Calculated properties

- methylated amorphous SiO2 (a model of SiOCH), with 2.8 Si-CH3 and 1.4 OH per nm², reaction [C2H3O2]* + Ru(PhEt)(Et-chd) → [C2H3O2]Ru(PhEt)* + Et-chd (Ru(PhEt)(Et-chd) = (1-ethyl-1,4-cyclohexadiene)(ethylbenzene)ruthenium) at a full inhibitor layer of acetic acid (bound by AcOH + OH* → C2H3O2* + H2O; 0.7 per nm²), 1.45 nm² cell, gas at 10 Pa: transition-state theory on HSE06-D3(BJ)//r2SCAN+rVV10 (remark: not checked against measurements; crowded by its periodic images; no saddle was found; one patch of a glass that a learned potential made; the products lie above the transition state; the slab may have a lower form; with estimated vibrations) log10 of the net rate per site in s⁻¹, ignoring competing reactions (150 °C) -31.0, log10 of the net rate per site in s⁻¹, ignoring competing reactions (250 °C) -25.0, log10 of the net rate per site in s⁻¹, ignoring competing reactions (350 °C) -21.0